Computed values

formula  symmetry  case  theory  remark  ε_zz (z normal to the (001) plane) [%]
Mn₃S₂Se  I-4m2  -2.4% (001) biaxial strain  PBE  not the ground state  3.277
InAlSb2  P-4m2  -2.25% biaxial strain in the (001) plane  PBE  -  2.178
ScGaN₂  P4/mmm  +1.5% (001) biaxial strain  PBE  -  -1.162
Ba3ZrTi2O9  P4mm  -2.4% biaxial strain in the (001) plane  PBEsol  -  3.746
FeCo₂NiB₂  Cm  +1% (001) biaxial strain  PBE  -  -1.062
Fe₈Co₇Ni  P4/mmm  +1% (001) biaxial strain  PBE  -  -1.201
rutile NiF₂  -  +0.8% (001) biaxial strain  r2SCAN  -  -0.705
ZrNbO4  P-4m2  +1.5% biaxial strain in the (001) plane  r2SCAN  -  -0.707
La₂WO₆  I-42m  +2% (001) biaxial strain  PBEsol  -  -2.162
CuBiOTe  P4/nmm  -0.5% (001) biaxial strain  r2SCAN  -  0.537
Sc₆HgAlC₂  P4/mmm  -0.75% (001) biaxial strain  PBEsol  -  0.371
GaAlSb₂  Cm  +2% (001) biaxial strain  PBE  -  -1.982
Ca₂ScVO₆  I4/m  +2% (001) biaxial strain  PBE  -  -1.229
PbSn₄S₅  I4/mmm  +1.6% (001) biaxial strain  PBEsol  -  -0.324
BaSrCa₂Ti₄O₁₂  I4/mmm  +3% (001) biaxial strain  PBE  -  -1.687
Hf₂RuNi  P4/mmm  -1% (001) biaxial strain  PBEsol  -  0.983
CrTi₃ZrN₅  I4mm  -0.8% (001) biaxial strain  PBEsol  -  0.350
TiTaO4  P-421m  -2.25% biaxial strain in the (001) plane  r2SCAN  -  2.260
AlGaP2  P-4m2  -1% biaxial strain in the (001) plane  PBEsol  -  0.956
Sr₂BiAsO₆  I4/m  -3% (001) biaxial strain  PBE  -  2.279
litharge (PbO)  -  +1.5% (001) biaxial strain  rev-vdW-DF2  -  -2.424
CaPb2Zr3O9  P4mm  -1.5% biaxial strain in the (001) plane  PBEsol  -  2.116
SrCaMoWO8  I-4  +3% biaxial strain in the (001) plane  PBE  -  -2.369
alpha-SnO  P4/nmm  -3% biaxial strain in the (001) plane  PBE+D3(BJ)  -  1.458
Pb₂ZrTiO₆  I4mm  -1% (001) biaxial strain  PBEsol  -  1.681
RbCuAlN₂  P-4m2  +1.5% (001) biaxial strain  PBEsol  -  -0.861
FeCoB₂  I-4m2  -2.25% (001) biaxial strain  PBE  -  1.688
Fe₂Pt₃Ni₃  P4mm  -1.5% (001) biaxial strain  PBEsol  -  1.907
Pb₂ZrHfO₆  P4mm  -0.5% (001) biaxial strain  PBE  -  0.584
YNi2B2C  I4/mmm  -1% biaxial strain in the (001) plane  PBE  -  1.046
Al2AsSb  P-4m2  +1% biaxial strain in the (001) plane  PBEsol  -  -1.021
IrPtAl₂  P4/mmm  +2% (001) biaxial strain  PBE  -  -2.952